Y2CoNiB2N2 (P-4m2), neutral cobalt antisite on the nitrogen site (CoN), 32-atom supercell, referenced to the pure elements | MACE-MPA-0 (machine-learned potential) | defect formation enthalpy ΔHf: 4.8 eV
Zr6Cu2PN (C2/m) | HSE06 | density of states within about 0.4 eV of the Fermi energy: 0.511 states/eV per atom | energy of mixing ΔE_mix (reference states: Zr3CuN and Zr3CuP, both in space group Cmcm): 12.21 meV atom⁻¹
Mg14InBi (P-6m2), substitutional silver impurity at the magnesium site (AgMg) (next to 1 Bi, 1 In and 10 Mg), sublattice concentration 1/42 | optB88-vdW (remark: doubtful: it includes the strain energy of another functional's geometry) | ΔE_sub: -0.4 eV
(100)-oriented WSi2C3 surface (I-4m2), film thickness 6.2 Å | LDA | vacuum work function: 5.3 eV
Sc4CdAg (Cmmm) | r²SCAN-L (remark: doubtful: it includes the strain energy of another functional's geometry) | energy of mixing ΔE_mix (reference states: Sc2Cd and Sc2Ag, both in space group I4/mmm): 9.934 meV atom⁻¹
Hf5Ta2C7 (P-1), neutral tantalum antisite on the hafnium site (TaHf) (site 2 of 3), calculated in a cell of 28 atoms | OFR2 | density of states within about 0.4 eV of the Fermi energy: 0.226 states/eV per atom
U3O8 (Cmmm), (100) surface, 6.9 Å film | HSE12 | total magnetic moment per atom: 0.2 Bohr magnetons per atom
In5AlP4As2 (Pm), neutral P-on-As antisite (next to 2 Al and 2 In), 24-atom cell, from the pure elements | r2SCAN | defect formation enthalpy ΔHf: 0.0 eV
ZnTiSiO5 (Cc), Al substituting for Zn, 1 in 4 | WC (remark: doubtful: it includes the strain energy of another functional's geometry) | ΔE_sub: -1.8 eV
Cu2CdGeSe2Te2 (Fmm2), Bi substituting for Te, 1 in 8 | r2SCAN | unit-cell parameter a: 8.372 angstrom | length of lattice vector b: 8.529 angstrom | c lattice constant: 11.62 angstrom | mean distance between the dopant and its 4 nearest neighbours: 2.694 angstrom | atomic volume change ΔΩ/Ω0: 0.490 %
ZnPbF6 (R-3), substitutional gold impurity at the zinc site (AuZn), sublattice concentration 1/4 | PBEsol | cell spin magnetic moment: 1.001 μB | maximum spin magnetic moment on a single atom: 0.567 μB
HP2-SiS2, substitutional copper impurity at the silicon site (CuSi) (site 2 of 3), sublattice concentration 1/12 | PET-OMat-S (machine-learned potential) | ΔE_sub: 3.5 eV
CuIn6Bi (P4/mmm) | r²SCAN+SOC | density of states within about 0.4 eV of the Fermi energy: 0.417 states/eV per atom
Ta4Co5IrAl6 (Fmm2) | PBEsol | mass density: 10.39 g/cm3 | average nearest-neighbour interatomic distance: 2.632 angstrom | unit-cell parameter a: 7.479 angstrom | length of lattice vector b: 7.556 angstrom | c lattice constant: 15.53 angstrom | average nearest-neighbor distance around Co (CN = 12): 2.677 angstrom
Bi2SSe2 (Pnma), (100) surface, 11.5 Å film | HSE06 | computed band gap Eg: 1.6 eV
TaTiFe (Imma) | PET-OMat-S (machine-learned potential) | Voigt–Reuss–Hill shear modulus: 76.17 GPa | Young's modulus E in the Hill approximation: 199.3 GPa | VRH Poisson's ratio: 0.308 | isotropic aggregate VP: 5.101 km s⁻¹ | vt (polycrystal): 2.684 km s⁻¹ | Debye temperature ΘD from the average sound velocity: 363.1 K
V4InC2Sb (P-6m2), (11-20) surface, 7.7 Å film | PBEsol | E_surf: 2.2 J/m2
HfIr3B4 (P63/m) | MS1 | density of states within about 0.4 eV of the Fermi energy: 0.238 states/eV per atom
PtPd3P (C2/m), (110) surface, 10.6 Å film | HSE06 (remark: doubtful: it includes the strain energy of another functional's geometry) | E_surf: 1.6 J/m2
V11Fe (C2/m), neutral vacant vanadium site (Va(V)) (site 4 of 5), calculated in a cell of 24 atoms | r2SCAN | average outward movement of the atoms coordinating the defect site: -0.111 angstrom | displacement d_max of the most displaced host atom: 0.116 angstrom
Ni2B (I4/mcm), substitutional hafnium impurity at the nickel site (HfNi), sublattice concentration 1/16 | PBEsol | density of states within about 0.4 eV of the Fermi energy: 0.526 states/eV per atom
rutile SnO2 (P42/mnm), (101) surface, 10.7 Å film | r2SCAN | E_vac − E_VBM: 7.5 eV [expt.: SnO2 (P42/mnm): ionisation energy 8.6 eV]
Sc4InGaN6 (Pmm2), neutral vacant scandium site (VSc) (site 4 of 4), calculated in a cell of 24 atoms | r2SCAN (remark: doubtful: the moment doesn't fit the electron count, so bands are partly filled on this k-mesh) | cell spin magnetic moment: 2.167 μB | maximum spin magnetic moment on a single atom: 0.309 μB
NbW3 (P42/mmc), substitutional tin impurity at the niobium site (SnNb), sublattice concentration 1/8 | r²SCAN+rVV10 | density of states within about 0.4 eV of the Fermi energy: 0.547 states/eV per atom